H2S adsorbed on the clean adatom–rest-atom reconstructed Ge(111)-(2×2) surface, molecular adsorption, coverage 0.60 nm⁻²
functional: r2SCAN+rVV10
remark: at best metastable, as a reacted form is lower in r2SCAN+rVV10
shortest nonbonded S···Ge distance between adsorbate S and surface Ge: 3.71 angstrom
largest Δd(S-H) on adsorption: 0.003 angstrom